Computed values

rev-vdW-DF2 run on tolbachite (copper dichloride), 2D form, 1 monolayer finished: conduction band minimum below the vacuum level = 6.62 eV
vdW-DF3-opt2 run on (100)-oriented Al5P2Sb3 surface (#44), thickness t = 8.3 Å finished: conduction band minimum below the vacuum level = 4.29 eV